Task: estimate the HSE06 result for W5Ge4Si6 (space group I4mm).
Answer: ΔEf -0.18 eV atom⁻¹

Task: estimate the PET-MAD-S 1.6 (machine-learned potential) result for Nb3N2 (space group R-3c).
Answer: ΔEf -1.18 eV atom⁻¹

Q: What does SevenNet-l3i5 (machine-learned potential) give for Al8PtNi3Ru4 (space group I4/mmm)?
A: The ΔEf is -0.79 eV atom⁻¹.

Q: What does HSE06 give for ZnCaBaAs2 (space group Cmc2_1)?
A: The ΔEf is -1.15 eV atom⁻¹.

Task: estimate the PET-OMat-S (machine-learned potential) result for CsRbTlSb (space group Imm2).
Answer: ΔEf -0.31 eV atom⁻¹

Task: estimate the BEEF-vdW result for Ag4PtRh4Pd3 (space group Cm).
Answer: ΔEf 0.12 eV atom⁻¹

Q: What does HSE06 give for Sc5GeS4 (space group I4/m) (remark: doubtful: it includes the strain energy of another functional's geometry)?
A: The ΔEf is -1.85 eV atom⁻¹.

Task: estimate the PBEsol result for SnInPd3Ni3 (space group Pm).
Answer: ΔEf -0.29 eV atom⁻¹

Q: What does LDA give for SnNi2U2 (space group P4/mbm) (remark: doubtful: it includes the strain energy of another functional's geometry)?
A: The ΔEf is -0.12 eV atom⁻¹.

Q: What does PBEsol give for Cd6S2SeTe3 (space group Cm)?
A: The ΔEf is -0.46 eV atom⁻¹.

Q: What does HSE06 give for Ag3W5 (space group Immm) (remark: doubtful: it includes the strain energy of another functional's geometry)?
A: The ΔEf is 0.76 eV atom⁻¹.

Task: estimate the r²SCAN+SOC result for Sn3RuSr (space group I4mm).
Answer: ΔEf -0.37 eV atom⁻¹

Q: What does SevenNet-0 (machine-learned potential) give for TaHf7 (space group Im-3m)?
A: The ΔEf is 0.06 eV atom⁻¹.

Task: estimate the LDA result for ZrCs2Cl4Br2 (space group C2/m) (remark: doubtful: it includes the strain energy of another functional's geometry).
Answer: ΔEf -2.16 eV atom⁻¹

Task: estimate the MACE-MPA-0 (machine-learned potential) result for pseudowollastonite-type SrSiO3.
Answer: ΔEf -3.19 eV atom⁻¹
Experimentally, it has a formation enthalpy of -1601 kJ/mol (298 K).

Task: estimate the SevenNet-l3i5 (machine-learned potential) result for Mn2FeB2 (space group P4/mbm).
Answer: ΔEf -0.39 eV atom⁻¹